First-principles data

- La₃TiBi₅ (space group P6₃/mcm, hexagonal), after r2SCAN structural relaxation: r²SCAN (remark: without dispersion, so weakly bound layers or chains may lie too far apart) Fermi velocity averaged over the Fermi surface 6.71 ×10⁵ m/s
- amorphous oxide with a metal composition of In:Ga:Zn = 10:1:1, O atom (neighbours Ga at 1.85 Å (which has 4 O), In at 2.09 Å (4 O), In at 2.11 Å (3 O); 3.23 Å from the defect) at an O vacancy holding one H (charge -1; as H on metal; the missing O was bonded to 3 In; nearest metals In at 2.1 Å, In at 2.1 Å, In at 3.1 Å, In at 3.6 Å and Ga at 3.7 Å): r2SCAN ΔSCF (remark: not checked against measurements; a learned potential made the glass; it may ionize in a larger cell; metals trap two of the electrons, and in HSE06 such forms are almost never as stable as charge +1; includes a lasting rearrangement of the glass; without the cell's charged background, about 0.2 eV higher per unit of positive charge) O 1s core-level shift (CLS) from the mean O binding energy in the pristine film 0.24 eV
- HF adsorption on the bare alpha-quartz SiO₂(0001) slab capped by siloxane bridges, intact molecule, surface coverage 0.70 nm^-2: RPA+rSE@PBEsol//r2SCAN+rVV10 (remark: not checked against measurements) E_slab+ads − E_slab − E_ads,free -0.22 eV
- missing O atom with N added, near the boundary of amorphous Al₂O₃ on amorphous InGaZnO₄, in the amorphous Al₂O₃, 2.0 Å away from interface 1: HSE06 (remark: one site in one model; this method missed its lab check) isotropic HFCC (14N) of the atom with the largest spin population, charge state +3 33.1 MHz